Calculated properties

Ir/Re/Ru(0001), 45 °C, 100 Pa / RPBE (remark: counted from water less hydrogen) / energy of adsorbed O 1.29 eV
Pt/Rh(111) (ε = +1%, T = 25 °C, p = 10 Pa) / our DFT code (PBE) (remark: counted from water less hydrogen) / energy of adsorbed O 1.85 eV
Cu(111) at +1.5% strain, 400 °C, 100 Pa / RPBE (remark: counted from water less hydrogen) / energy of adsorbed O 0.97 eV
Cu3Pd/Cu(111) at +2% strain, 400 °C, 100 Pa / VASP (RPBE) (remark: counted from water less hydrogen) / energy of adsorbed O 1.16 eV
Pt/Ru(0001) (ε = −1.5%, T = 400 °C, p = 3 Pa) / RPBE (remark: counted from water less hydrogen) / energy of adsorbed O 2.37 eV
(0001) surface of osmium strained by +2% and held at 25 °C under a pressure of 10000 Pa / RPBE (remark: counted from water less hydrogen) / energy of adsorbed O -0.20 eV
Au3Ag/Au(111) under +2% strain at 300 °C and 100 Pa / VASP (RPBE) (remark: counted from water less hydrogen) / energy of adsorbed O 2.32 eV
platinum on the (111) face of iridium (temperature 300 °C, pressure 10000 Pa) / VASP (RPBE) (remark: counted from water less hydrogen) / energy of adsorbed O 1.87 eV
Pt/Os(0001) (ε = −2%, T = 250 °C, p = 10000 Pa) / RPBE (remark: counted from water less hydrogen) / energy of adsorbed O 2.27 eV
Ru(0001) at 200 °C and 100 Pa / VASP (RPBE) (remark: counted from water less hydrogen) / energy of adsorbed O -0.21 eV
Rh3Sn/Rh(111) under −1% strain at 180 °C and 100 Pa / VASP (RPBE) (remark: counted from water less hydrogen) / energy of adsorbed O 1.22 eV
Pt-terminated Pt/Ir bilayer on Ru(0001) with an imposed strain of −0.6% at T = 300 °C and P = 10000 Pa / RPBE (remark: counted from water less hydrogen) / energy of adsorbed O 2.23 eV